Calculated properties

compound  symmetry  system  method  calculated band-gap energy [eV]
La5Se4S  I4/mmm  (100) surface, 8.5 Å film  HISS  0.00